Within PET-OMat-S (machine-learned potential), molybdenum-site rhodium (Rh_Mo) in A15 Mo3Ge (Pm-3n) (1 in 24) is found to have a substitution energy of 0.57 eV. Tellurium-site antimony (Sb_Te) (next to 2 Ti and 1 Zr) in ZrTiSe3Te (Pm) (1 in 4) was studied in r²SCAN+D3(BJ), where its substitution energy equals 1.30 eV. Lanthanum-site yttrium (Y_La) in La2Cu2O5 (Pbam) (1 in 8) was studied in DFT (r2SCAN), where its substitution energy equals 0.15 eV. Cd substituting for Al in Pt3Al (Pm-3m) (1 in 8) was studied in DFT (r2SCAN), where its substitution energy equals 2.03 eV.